{"compound": "VTaC2", "space_group": "R-3m", "system": "(10-10) surface, 5.3 Å film", "method": "DFT-PBEsol", "density of states within about 0.2 eV of the Fermi level [states/eV per atom]": 0.493}